CeNiZn (P-62m), (20-21) surface / r²SCAN / surface energy: 1.15 J m-2
Ni2Ge3O8 (C2/m), (100) surface / r²SCAN+U / surface energy: 0.69 J m-2
cubic Hf3TaRu4 (321) (Im-3m, #229) / r²SCAN / surface energy: 2.52 J m-2
orthorhombic Cu3Al (100) (Pmmn, #59) / r²SCAN / surface energy: 1.52 J m-2
tetragonal Zn2TeS (110) (I-42d, #122) / r²SCAN / surface energy: 0.38 J m-2
hexagonal ErMn6Sn6 (10-10) (P6/mmm, #191) / RPBE / surface energy: 0.89 J m-2
hexagonal TiS (20-21) (P-6m2, #187) / r²SCAN+rVV10 / surface energy: 1.98 J m-2
cubic Nb3Tc (211) (Fm-3m, #225) / r²SCAN / surface energy: 2.79 J m-2
Co2GaGe2 (P-3m1), (11-20) surface, no spin / r²SCAN / surface energy: 1.19 J m-2
orthorhombic Hf7Cu10 (110) (Cmce, #64) / r²SCAN / surface energy: 2.10 J m-2
monoclinic Hf15MoO32 (010) (Cm, #8) / r²SCAN / surface energy: 1.47 J m-2
orthorhombic TiGeSi (150) (Cmcm, #63) / r²SCAN / surface energy: 1.32 J m-2
hcp Cu (10-10) / r²SCAN+rVV10 / surface energy: 1.95 J m-2 [measured: Cu (Fm-3m): mean surface energy 1.725 J/m² (crystal-vapor)]
tetragonal CaTa2Ir2 (001) (I4/mmm, #139) / r²SCAN / surface energy: 1.49 J m-2
cubic perovskite YRh3B (110) / r²SCAN / surface energy: 2.22 J m-2
hexagonal Zr2SiN (11-20) (P63/mmc, #194) / r²SCAN / surface energy: 1.69 J m-2
orthorhombic Zr3Fe4Si4 (114) (Immm, #71) / r²SCAN+rVV10 / surface energy: 2.39 J m-2
tetragonal Ca3SnSe4 (112) (P4/mmm, #123) / r²SCAN+rVV10 / surface energy: 0.61 J m-2
orthorhombic YMg5Pd6 (121) (Cmmm, #65) / r²SCAN / surface energy: 1.11 J m-2
tetragonal Ca4Sb2Te (001) (I-42d, #122) / r²SCAN+rVV10 / surface energy: 0.81 J m-2
AgSn2As3 (Cc), (001) surface / RPBE / surface energy: 0.40 J m-2
tetragonal BaMg8Hg15Cd8S32 (102) (I-4, #82) / r²SCAN / surface energy: 0.39 J m-2
BaZnP2O7 (P-1), (010) surface / r²SCAN / surface energy: 0.38 J m-2
monoclinic Y15CoO16(O2)8 (130) (Cm, #8) / r²SCAN / surface energy: 1.01 J m-2